First-principles data

- α-cristobalite SiO2(101) with 4.9 single silanols per nm², band of the bend of OH bonded to Si (mixed with the Si-O stretch of OH bonded to Si; one mode per cell) at the reacting site after the step O-HfBr3* + H2S → O-HfBr2(SH)* + HBr (earlier: HfBr4 binds at O-H and loses Br as HBr), 1.6 nm² cell: PBEsol (remark: not checked against measurements; the product may have lower forms; rough, from few k-points) integrated IR absorption intensity per cell, summed over both in-plane polarisations 130 km/mol